First-principles data

1. monoclinic hafnium oxide (P21/c, monoclinic), defect pair of C replacing O and a F interstitial, charge 0, spin 1/2, on the O site with 3 Hf at a mean 2.08 Å, about C1 symmetry, nucleus: C with 1 O at 1.44 Å and 3 Hf at 2.21 to 2.53 Å, part of the defect and with the most spin: hybrid DFT (HSE06) (remark: a lower, rearranged state exists) principal ¹³C hyperfine coupling constant of smallest magnitude -1.71 MHz, ¹³C hyperfine tensor eigenvalue with the second-largest absolute value 4.93 MHz, ¹³C hyperfine principal value Azz (largest in magnitude) 192 MHz, core spin-polarisation contribution to the ¹³C Fermi contact term -72.3 MHz
2. cubic Y2O3 (Ia-3), Ti migration by the vacancy mechanism, path: the lowest for long-range travel, on Y's site, paired with a vacancy of Y, charge -2: DFT (PBEsol) (remark: a rival form or path lies close; not checked against measurements) lowest eigenvalue of the saddle-point elastic dipole tensor relative to the orientation-averaged ground state (positive for lattice expansion) -5.0 eV, second-largest eigenvalue of the migration dipole tensor P_sad − ⟨Pgs⟩, ground state averaged over its orientations, positive sign for dilation 3.6 eV, largest eigenvalue of ΔPij = Pij(saddle) − ⟨Pij(ground state)⟩ averaged over orientations (positive for lattice expansion) 15.3 eV
3. SiO2(101) (α-cristobalite) with a surface hydroxyl density of 4.9 nm⁻² in the form of single silanols, etch step (*O)2Si(OH)2 + H3PO4(g) → (*O)Si(OH)2(OPO(OH)2) + *OH (H3PO4 breaking the Si-O back bond; once the site has reacted with 1 H2O), surface area of 1.63 nm² per cell: RPBE//r²SCAN+rVV10 (remark: r2SCAN+rVV10 missed its lab check on barriers; a higher saddle may lie on the way; the saddle may be that of another motion) intrinsic activation energy (relative to the adsorbed reactant) 1.50 eV, ETS relative to the separated reactants 0.79 eV, energy barrier for the back reaction 0.69 eV
4. clean Ru(0001), C atom (bonded to H, 2 C and Ru, and to 2 Ru of the surface) of intact adsorbed (benzene)(1,3-cyclohexadiene)ruthenium, coverage = 0.99/nm2: RPBE ΔSCF on r²SCAN+rVV10 geometries (remark: its lab check passed, but had no case like this; partly dissociated, with a bond stretched by over 18%; at best metastable, as a reacted form is lower) binding energy of the C 1s photoemission line (zero at the Fermi level, calibrated using one measured line) 284.70 eV
5. TaRuP (Pnma, orthorhombic), r2SCAN-optimized geometry with lattice parameters b < a < c: DFT (r2SCAN) specific Sharvin conductance, (111) plane 0.200 ×10¹⁵ S/m²
6. Ti at the Σ13 (510)[001] STGB in fcc Cu, area per solute atom of 0.98 nm²: DFT (PBEsol) (remark: only its sign in r2SCAN was checked against measurements) solute-induced change in the work of separation per solute atom in the Rice-Wang model, lowest-energy site on either fracture surface (negative = embrittling) 0.58 eV
7. ZrPtAl (P-62c), r2SCAN structure: LAK a-axis ρ₀λ figure of merit in the constant-mean-free-path approximation 43.6 ×10⁻¹⁶ Ω m², ρ₀λ product along c (constant mean free path approximation) 13.0 ×10⁻¹⁶ Ω m², ρ·λ (constant-MFP model, with ρ taken as 3/Tr σ) 24.4 ×10⁻¹⁶ Ω m²
8. bare Rh(111), C atom (bonded to 3 H and Al, and to Rh of the surface; one of 2 alike) of intact adsorbed AlMe3, coverage 1.01 per nm²: r²SCAN on r²SCAN+rVV10 geometries ground-state q_Bader(C) -0.44 e, Q_Bader of C (final state, incl. core-hole charge) -1.23 e, Bader electrons gained by the adsorbate upon core-hole creation (overestimates the charge transfer) 0.68
9. W adatom on Si/W-terminated W5Si3-type W5Si3(101), ideal truncation of the bulk crystal: DFT (PBEsol) (remark: not checked against measurements; its lowest form is W on Si's site plus Si adatom; another, rearranged cut of this plane is lower; this ideal face wouldn't be stable in equilibrium) E_form^eff (T = 300 °C, vs. bulk crystal at exact stoichiometry) 0.87 eV
10. theta-Al2O3 (C2/m), N on O's site, charge +2, spin 1/2, on the O site with 3 Al at a mean 1.83 Å, about C1 symmetry: PBEsol on HSE06 geometries total spin population on the Al atoms 0.03 electrons, total spin population on the N atoms 0.64 electrons, total spin population on the O atoms 0.33 electrons
11. free pair of neutral aluminum and chromium atoms, lowest-energy electronic solution found, head-on encounter, energy as ECM: scalar-relativistic Hartree-Fock (remark: not checked against measurements) minimum internuclear distance at a collision energy of 1 eV 2.139 Å, minimum internuclear distance at a collision energy of 3 eV 1.875 Å, minimum internuclear distance at a collision energy of 10 eV 1.512 Å, minimum internuclear distance at a collision energy of 30 eV 1.203 Å, minimum internuclear distance at a collision energy of 100 eV 0.917 Å, minimum internuclear distance at a collision energy of 300 eV 0.661 Å
12. splitting of Mo(C6H6)(CO)* into Mo(C6H6)* and CO* on the (110) face of molybdenum with preadsorbed oxygen at 8.0 × 10¹⁴ cm⁻², in-plane cell area 1.12 nm²: harmonic transition-state theory on RPBE//rev-vdW-DF2 (remark: the barrier may be too high, as the path starts above the reactants' lowest state; the layer rearranges into a higher form than its reference, and a lower one may exist) log10 of the reverse rate constant in s⁻¹ at 300 °C, per site at unit coverages 5.3
13. N_O in amorphous In-Ga-Zn-O (In:Ga:Zn = 1:1:2), Fermi level at the conduction band edge, reference states ½N2 and ½O2, oxygen site with original nearest neighbors Ga (1.83 Å) and Zn (1.95, 1.97, 2.05 Å): HISS (remark: a learned potential made the glass; not checked against measurements, and a related check on crystals missed; a single hole may be bound too weakly; one site in one model) formation energy of the defect in the 0 charge state 5.18 eV
14. InGaZnO4 in the amorphous state, In atom (bonded to 5 O; to 6 O without the defect; 2.37 Å from the defect) at an O vacancy (charge 0; the missing O was bonded to 1 In and 3 Ga; nearest metals Ga at 1.8 Å, Ga at 2.3 Å, Ga at 2.3 Å, In at 2.4 Å and Ga at 3.6 Å): LAK on r²SCAN geometries (remark: such values missed their lab check, which had only other elements; a learned potential made the glass; it may ionize in a larger cell; the sign means little, as η is near 1) ¹¹⁵In quadrupolar coupling constant C_Q -156 MHz
15. the aqueous cleavage of the Si-N bond of Si(NH2)2F-NHSiH3 (a cluster model of silicon nitride) by OH⁻, 4 further explicit waters, etchant at 1 mol/L, an alternative to the lowest path found, associative path: r²SCAN-D4/SMD//B3LYP-D4 (remark: this method missed its lab check; ωB97M-V's Si-N barriers are far below those from measured etch rates) largest free energy barrier at 25 °C measured from the reactants or any preceding minimum 49.2 kJ/mol
16. extra Cl atom at an interstitial site inside free-standing monolayer BiOCl: dielectric-dependent range-separated hybrid r²SCAN (remark: a charge is only barely stable) charge state with the lowest formation energy at midgap EF 1 e, most positive stable charge state 2 e, minimum stable defect charge q_min -1 e
17. hydrogenated amorphous silicon nitride (SiN:H) with 20% H (modelled as Si44N62H26), reaction Si-N + NH3 → Si-NH2 + H-N of one molecule with one Si-N bond, at one 1.79 Å bond picked for a low transition state and for a low product, with the attacked Si bonded to 1 H and 3 N, and the leaving N to 1 H and 2 Si at angles of 109° and 136° to the bond: r²SCAN+rVV10 (remark: this method missed its lab check on reaction energies; the glass is a bond-switching model; includes a lasting rearrangement of the glass) reaction energy relative to the gas-phase molecule and the pristine glass (negative = exothermic) -1.04 eV
18. O interstitial in amorphous In-Ga-O (In:Ga = 1:2), εF at the CBM, chemical potential from ½O2, site with a peroxo group for q = 0, binding Ga (1.83 Å) and In (2.26 Å) through one O, and two In (2.14, 2.45 Å) through the other: HISS (remark: a learned potential made the glass; not checked against measurements, and a related check on crystals missed; a single hole may be bound too weakly; one site in one model; includes a lasting rearrangement of the glass) formation energy of the defect in the -1 charge state -0.24 eV
19. polar o-phase (Pca21) Hf0.5Zr0.5O2 (100) film with 8 layers of metal ions and vacuum on both sides, polar axis: c, ordering: alternate Hf/Zr planes, surface substitution: O → 2 F, count on each face: 2 per 26 Å² cell: r²SCAN+rVV10 (remark: not checked against measurements) effective coordination number CN_eff for cation plane 1, starting from the surface with positive polarization charge 6.6, effective coordination number CN_eff for cation plane 2, starting from the surface with positive polarization charge 6.8, effective coordination number CN_eff for cation plane 3, starting from the surface with positive polarization charge 6.8, effective coordination number CN_eff for cation plane 4, starting from the surface with positive polarization charge 6.8, effective coordination number CN_eff for cation plane 5, starting from the surface with positive polarization charge 6.8, effective coordination number CN_eff for cation plane 6, starting from the surface with positive polarization charge 6.8
20. free pair of neutral iron and germanium atoms, lowest state found, E(AB) − E(A) − E(B): scalar-relativistic CCSD(T) (remark: not checked against measurements; less sure, as one determinant describes the pair poorly) potential energy of interaction with the atoms 1.1 Å apart 60.60 eV, potential energy of interaction with the atoms 1.2 Å apart 37.87 eV, potential energy of interaction with the atoms 1.5 Å apart 8.395 eV, potential energy of interaction with the atoms 1.6 Å apart 4.628 eV
21. the hcp Ti(0001) / L12 Al3Sc(111) junction, listed from the bottom up, matched at 4:1 surface cells, strained by up to 0.8%, close-packed rows parallel: DFT (PBEsol) (remark: the same calculation in r2SCAN missed its lab check; an idealized interface) adhesion work of Al3Sc atop Ti 3.57 J m⁻²
22. H-covered (000-1) surface of 4H-SiC with steps one bilayer high, band of the Si-H stretch of SiH bonded to three C (2 modes per cell) at the reacting site before the step H* + H* → H2(g) (at two neighbouring atoms of a step's edge (Si-H and Si-H); with very narrow terraces), in-plane cell area of 2.6 nm²: DFT (PBEsol) (remark: not checked against measurements) surface-normal component of the infrared intensity per cell 11 km/mol
23. Si(100)-(2×1), with one OH and one H on each dimer, and every OH on the same side of the row, band of the Si-O stretch of O bonded to Mo and Si (mixed with the Mo-O stretch of O bonded to Mo and Si; bend of OH bonded to Si; one mode per cell) at the reacting site after the step O-H* + MoO2Cl2 → O-MoO2Cl* + HCl, 1.2 nm² cell: rev-vdW-DF2 (remark: the product may have lower forms) harmonic wavenumber 833 1/cm
24. clean Si(001)-(2×1) surface, reaction BH3(g) → BH2* + H* (dissociative adsorption) at neighbouring atoms of two dimers in one row (bare Ge and bare Ge), A = 2.36 nm² per surface cell: transition-state theory on RPBE//r²SCAN+rVV10 (remark: r2SCAN+rVV10 missed its lab check on barriers; a higher saddle may lie on the way) log10(rate/s⁻¹) per free site from the gas at 1 Torr, 1000 °C 3.4, log10 of the rate constant in s⁻¹ from the adsorbed state at 400 °C 5.6, log10 of the rate constant in s⁻¹ from the adsorbed state at 600 °C 7.4, log10 of the rate constant in s⁻¹ from the adsorbed state at 800 °C 8.5, log10 of the rate constant in s⁻¹ from the adsorbed state at 1000 °C 9.2
25. the second transition state in the aqueous cleavage of the Ge-O bond of Ge(OGeH3)(OH)2-OGeH3 (a cluster model of GeO2) by H2O2 (keeping its O-O bond), 3 further explicit waters, etchant at 1 mol/L, associative path; at this point: Ge-O breaks: ωB97M-V/SMD//B3LYP-D4 Wiberg bond index of the Ge–O bond to the leaving group 0.16, intrinsic atomic orbital partial charge on the central germanium atom 1.73 e, IAO atomic charge on the departing O atom -0.83 e
26. an isolated pair of neutral S and I atoms, lowest electronic state found, relative to the separate atoms: scalar-relativistic ωB97M-V (remark: not checked against measurements) potential energy of interaction with the atoms 2 Å apart -1.190 eV, potential energy of interaction with the atoms 2.2 Å apart -2.273 eV
27. H interstitial in 1:2:1 (In:Ga:Zn) amorphous In-Ga-Zn oxide, model 2 (171 atoms/cell): DFT (r2SCAN) (remark: a learned potential made the glass; the activation energy is too high, to judge by measurements) minimax barrier for long-range diffusion starting at the lowest-energy site, charge state +1 1.34 eV
28. aqueous [Co(CHN4)(H2O)5]⁺, octahedral, quartet, ligand bound by 1 ring N; ligand, in any protonation state: tetrazolate: B3LYP-D4/C-PCM with no outer waters distance from the Co center to the ligand's coordinated ring nitrogen 2.075 Å, shortest cobalt–water bond length 2.118 Å, longest Co–water bond distance 2.150 Å
29. Ce-alloyed polar Pca2₁ ZrO2 with Ce on 6.25% of cation sites, (111)-oriented film at 0% epitaxial strain, biaxial, one Zr30Ce2O64 special quasirandom structure, uniform switching through the Pbcm phase, oxygen ions passing through the cation planes: HSE06 on r²SCAN+rVV10 geometries (remark: not checked against measurements) switching barrier Eb 165.1 meV per formula unit
30. perovskite-structured KNbO3, sp. gr. R3m, zero applied stress: r²SCAN+rVV10 (remark: not checked against measurements; one mode may be slightly unstable) mean K–X distance (X = bonded atom) 2.828 Å, shortest K bond length 2.755 Å, effective coordination number of K 11.8, greatest distance of any K atom from its ideal site 0.10 Å, mean Nb–X distance (X = bonded atom) 1.969 Å, shortest Nb bond length 1.898 Å
31. gas-phase dissociative electron attachment e⁻ + SiH2(tBu) → SiH(tBu)⁻ + H: ωB97M-V//ωB97X-D3(BJ) (remark: not checked against measurements) thermodynamic threshold energy at 0 K 1.96 eV
32. amorphous In-Ga-Zn oxide (In:Ga:Zn = 1:3:2), Ga atom (bonded to 4 O; 3.56 Å from the defect) at an O vacancy holding one H (charge +1; as H on metal; the missing O was bonded to 1 In, 1 Ga and 1 Zn; nearest metals Zn at 1.8 Å, In at 2.2 Å, Ga at 2.7 Å, Zn at 3.3 Å and Zn at 3.7 Å): DFT (r2SCAN) (remark: such values missed their lab check; a learned potential made the glass) C_Q(⁷¹Ga) 24.4 MHz, quadrupolar asymmetry 0.72